Computed values

At the SevenNet-0 (machine-learned potential) level, Hf2TiC3 [Immm] shows a transverse speed of sound in a polycrystal of 3.801 km/s and an elastic Debye temperature of 551.2 K.
According to PET-OMat-S (machine-learned potential), AgPtAu [C2/c] has a transverse speed of sound in a polycrystal of 1.447 km/s and an elastic Debye temperature of 189.5 K.